First-principles data

r2SCAN gives tetragonal V2Cr3 (No. 139) a states at the Fermi level per eV per atom of its element (V 3d) of 0.90 and a states at the Fermi level per eV per atom of its element (Cr 3d) of 0.46.